Computed values

When SrCoPd (space group P-3m1) is calculated with r²SCAN, the density is 5.55 g/cm³, the energy above competing phases is 343 meV/atom, the cohesive energy is 3.60 eV/atom and the states at Fermi level is 0.61 per eV per atom. We ran r²SCAN on the (105) surface of TaNb2 (space group I4/mmm) and found that its surface energy is 2.44 J/m². We ran r²SCAN on TaRe2Al (space group Fm-3m) and found that its shear modulus is 109 GPa and its Young's modulus is 287 GPa. We ran r²SCAN on YbBO3 (ytterbium borate) (space group R-3c) and found that its shear modulus is 50 GPa and its Young's modulus is 134 GPa. We ran r²SCAN on C3FeNi3Tb4 (space group Ama2) (remark: 4f moments left out) and found that its largest atomic moment is 1.66 μB, its magnetisation is 0.00 T, its size of the spin polarisation at Fermi level is 0.00 % and its lead of parallel spins over the best other order is -15 meV per magnetic atom. We ran r2SCAN0 on BeF2 (beryllium fluoride) (space group P42/m) and found that its theoretical band gap is 11.69 eV. When PSbSe4 (space group C2/m) is calculated with r2SCAN+rVV10, the formation energy is -0.13 eV per atom. When the (321) surface of MnSiO4 (space group I41md) is calculated with r²SCAN, the surface energy is 1.54 J/m². We ran r²SCAN on CCrNi (space group R-3m) and found that its volume is 9.8 Å³ per atom. When Mn4AlSi3 (space group Cmcm) is calculated with r²SCAN, the density is 5.47 g/cm³, the cohesive energy is 4.10 eV/atom and the states at Fermi level is 0.441 per eV per atom. When N3NbSnSr (space group P4/nmm) is calculated with r²SCAN, the formation energy is -0.86 eV per atom. When Gd2IrO5 (space group Immm) is calculated with r²SCAN, the volume is 12.4 Å³ per atom.